Simulation summary

Calculations on ScAl2N3 (P3m1) (+1% uniaxial strain along [0001]) with PBE0 yield a theoretical band gap of 4.92 eV.